Calculated properties

When the reactant complex of the gas-phase protolysis ScCl3 + HI → ScCl2I + HCl (singlet) is calculated with r2SCAN-D4//ωB97X-D3(BJ) (remark: not checked against measurements), the ΔH(298 K) relative to separated reactants is -55.3 kJ/mol.

When an intermediate formed when Hf(CH3O)4 undergoes gas-phase ligand exchange with AlH3 to yield HfH(CH3O)3 and AlH2(CH3O) (singlet, both breaking and forming bonds present) is calculated with PW6B95-D3(BJ)//ωB97X-D3(BJ) (remark: not checked against measurements), the ΔH(298 K) relative to separated reactants is -155.4 kJ/mol.

When the pre-reaction complex of the gas-phase ligand exchange CuI + SiH2Cl2 → CuCl + SiH2ClI (spin multiplicity 1) is calculated with PBE0-D3(BJ)//ωB97X-D3(BJ) (remark: not checked against measurements), the ΔH(298 K) relative to separated reactants is -78.0 kJ/mol.

When the reactant complex of the gas-phase ligand exchange MoO2Br2 + BH3 → MoH(O)2Br + BH2Br (singlet) is calculated with r2SCAN-D4//ωB97X-D3(BJ) (remark: not checked against measurements), the ΔH(298 K) relative to separated reactants is -91.8 kJ/mol.

We ran PBE0-D3(BJ)//ωB97X-D3(BJ) on the prereactive complex in the gas-phase abstraction reaction of H atoms with CoCl2 forming CoCl and HCl (multiplicity = 3) (remark: not checked against measurements) and found that its ΔH(298 K) relative to separated reactants is -114.1 kJ/mol.

When the reactant complex of the gas-phase ligand exchange Ru(C2H5)Cp(CO)2 + AlI3 → RuCpI(CO)2 + Al(C2H5)I2 (spin multiplicity 1) is calculated with ωB97M-V//ωB97X-D3(BJ) (remark: not checked against measurements), the ΔH(298 K) relative to separated reactants is -58.4 kJ/mol.

We ran ωB97M-V//ωB97X-D3(BJ) on the reactant complex of the gas-phase abstraction Ru(C2H5)Cp(CO)2 + CH3 → Ru(C2H4)Cp(CO)2 + CH4 (spin-1/2 state) (remark: not checked against measurements) and found that its ΔH(298 K) relative to separated reactants is -2.0 kJ/mol.

When the reactant complex of the gas-phase reaction MoO2Br2 + Si(NH2)4 → MoO2(NHSi(NH2)3)Br + HBr (singlet; second reactant: a molecular model of an amino group; surface modeled: silicon nitride) is calculated with r2SCAN-D4//ωB97X-D3(BJ) (remark: not checked against measurements), the ΔH(298 K) relative to separated reactants is -92.8 kJ/mol.